First-principles data

Within HSEsol, tetragonal As4Pd3Sr2Ti in P-4m2, No. 115 is found to have a N(E) within ~0.4 eV of EF of 0.329 states/eV per atom.
Within HSE06 hybrid DFT, hexagonal Nb6Sn6Sr in P6/mmm, No. 191 is found to have a N(E) within ~0.4 eV of EF of 0.385 states/eV per atom.